Simulation summary

Within SCAN+rVV10, CdZn₂O₃ in Cmc2₁ is found to have an electron band mass of 0.12 m0. Within TASK, Ta₄Pt₄AlIn₃ in P4̄3m is found to have an electron band mass of 0.26 m0. BaSr3Zr2S4Te4 in Amm2 was studied in r2SCAN (remark: doubtful: the gap is so narrow that the bands may be inverted), where its electron band mass equals 0.28 m0. Within optB86b-vdW, Ga₄BP₅ in R3m is found to have an electron band mass of 0.24 m0. Within HSE06+D3(BJ), ScOBr in Pmmn (remark: doubtful) is found to have an electron band mass of 1.54 m0. CsKH2Br4 in I422 was studied in HSE12s, where its electron band mass equals 0.38 m0. Sn₃ZnO₄ in Pm was studied in rVV10, where its electron band mass equals 0.36 m0. Within r2SCAN, MnAs₂F₁₂ in P1̄ is found to have an electron band mass of 0.81 m0. Al₃GaSb₂As₂ in Amm2 was studied in mTASK, where its electron band mass equals 0.18 m0. NaBaAgSnSe₄ in I4̄ was studied in PBEsol, where its electron band mass equals 0.21 m0. Within r2SCAN+SOC, HgIn2PbCl4 in C2/m (remark: doubtful) is found to have an electron band mass of 0.46 m0. RbNaCdO₂ in C2/c was studied in HSE12s, where its electron band mass equals 0.36 m0.